DFT results

With r2SCAN+rVV10, we obtain for bis(ethylcyclopentadienyl)ruthenium adsorbed on a full inhibitor layer of iodoethane (bound by EtI → C2H5* + I*; 1.7 per nm²), less one molecule per cell, on clean (100)-oriented TiN surface (1.78 nm² surface unit cell) a shortest distance from the molecule's H to the surface's Ti of 2.33 Å, a height of the precursor's Ru above the undisturbed layer's top heavy atom of 1.8 Å and a net Bader charge of the adsorbed molecule of -0.01 e.
Calculations on the reaction C2H5S* + H2O → EtSH + OH* at a full inhibitor layer of ethanethiol (bound by EtSH → C2H5S* + ½ H2; 6.1 per nm²) on pristine W(110) (1.48 nm² surface unit cell) with RPBE//r2SCAN+rVV10 (remark: r2SCAN+rVV10 missed its lab check on layers' densities and losses) yield an activation barrier (from the adsorbed state) of 1.44 eV, a transition-state energy (relative to the separated reactants) of 1.45 eV, a reaction energy (from the separated reactants to the adsorbed products) of 1.28 eV, a reaction energy (from the separated reactants to the separated products) of 0.84 eV and a desorption energy of the gaseous product of -0.44 eV.
With transition-state theory on HSE06-D3(BJ)//r2SCAN+rVV10, we obtain for the reaction O-[C6H12BO2]* + Hf(NMe2)4 → O-Hf(NMe2)3* + [C6H12BO2]NMe2 (Hf(NMe2)4 = tetrakis(dimethylamido)hafnium) at a full inhibitor layer of pinacolborane (bound by HBpin + H* → BC6H12O2* + H2; 3.3 per nm²) on amorphous HfO2 with 6.7×10¹⁴ OH/cm² (at a gas pressure of 10 Pa, in a 1.19 nm² simulation cell) (remark: not checked against measurements; from a constrained structure, not a true saddle; one patch of a glass that a learned potential made; with estimated vibrations) a log10 of the rate constant of the reaction from the adsorbed state in s⁻¹ (250 °C) of -61.0.
Calculations on the reaction Ru(tmm)(CO)3 → C7H5O3Ru* + H* (by C-H scission; Ru(tmm)(CO)3 = tricarbonyl(trimethylenemethane)ruthenium) at a full inhibitor layer of (dimethylamino)dimethyl(octyl)silane (bound by SiMe2(nOct)(NMe2) → SiC12H28N* + ½ H2; 1.9 per nm²), less one molecule per cell, on bare Ru(0001) (1.57 nm² cell) with optB88-vdW//r2SCAN+rVV10 (remark: not checked against measurements; the reference layer relaxed to a lower form; the top may be a constrained point on the way into the layer) yield a transition-state energy (relative to the separated reactants) of -0.60 eV and a shift of the transition-state energy by the inhibitor (inhibited less uninhibited surface, each at its best site) of 2.13 eV.
With r2SCAN+rVV10, we obtain for the reaction [C4H12NSi]* + Mo(MeCp)(CO)2(NO) → [C4H12NSi]Mo(MeCp)(CO)(NO)* + CO (Mo(MeCp)(CO)2(NO) = dicarbonyl(methylcyclopentadienyl)(nitrosyl)molybdenum) at a full inhibitor layer of bis(dimethylamino)dimethylsilane (bound by SiMe2(NMe2)2 + H* → SiC4H12N* + C2H7N; 2.1 per nm²) on amorphous SiO2 with 4.1×10¹⁴ OH/cm² (1.45 nm² surface unit cell) (remark: not checked against measurements; an unconfirmed saddle; one patch of a glass that a learned potential made; the slab has a lower form) a transition-state energy (relative to the separated reactants) of 1.11 eV and an activation barrier (from the adsorbed state) of 1.88 eV.